{"compound": "amorphous SiO2-MgO (39 mol% MgO, balance SiO2)", "method": "r²SCAN+rVV10", "remark": "a learned potential made the glass", "harmonic heat capacity (500 K) [J/(g K)]": 1.01, "harmonic heat capacity (600 K) [J/(g K)]": 1.07}
{"compound": "amorphous Al2O3-GeO2-SiO2-Ga2O3 (28.3 mol% Al2O3, 13.2 mol% SiO2 and 3.3 mol% Ga2O3, balance GeO2)", "method": "r²SCAN+rVV10", "remark": "a learned potential made the glass", "harmonic heat capacity (100 K) [J/(g K)]": 0.223, "harmonic heat capacity (150 K) [J/(g K)]": 0.348, "harmonic heat capacity (200 K) [J/(g K)]": 0.451, "harmonic heat capacity (250 K) [J/(g K)]": 0.535, "harmonic heat capacity (300 K) [J/(g K)]": 0.602, "harmonic heat capacity (400 K) [J/(g K)]": 0.696}
{"compound": "amorphous Ge21As20S59", "method": "r²SCAN+rVV10", "remark": "a learned potential made the glass", "harmonic heat capacity (500 K) [J/(g K)]": 0.486, "harmonic heat capacity (600 K) [J/(g K)]": 0.492}
{"compound": "amorphous Al2O3-SiO2 (48.1 mol% Al2O3, balance SiO2)", "method": "r²SCAN+rVV10", "remark": "a learned potential made the glass", "harmonic heat capacity (100 K) [J/(g K)]": 0.238, "harmonic heat capacity (150 K) [J/(g K)]": 0.404, "harmonic heat capacity (200 K) [J/(g K)]": 0.549, "harmonic heat capacity (250 K) [J/(g K)]": 0.669, "harmonic heat capacity (300 K) [J/(g K)]": 0.767, "harmonic heat capacity (400 K) [J/(g K)]": 0.908}